Formula; System; Functional; Zero-point correction to the activation barrier (from the adsorbed state) [eV]; Zero-point correction to the transition-state energy (relative to the separated reactants) [eV]; Zero-point correction to the adsorption energy before reaction [eV]; Zero-point correction to the reaction energy (from the separated reactants to the product) [eV]
(2×1)-reconstructed Si(100) surface with each dimer atom capped by a single F; "etch step F2(g) → F (on a further Si and a further Si) + F (on the site's neighbour Si), with the surface's Si-Si parted (the first reaction of F2 near the C-Si back bond of (*Si)2(*SiF)CF; C in place of the reacting Si atom), in-plane cell area of 1.18 nm²"; r2SCAN+rVV10; -0.02; 0.00; 0.03; 0.06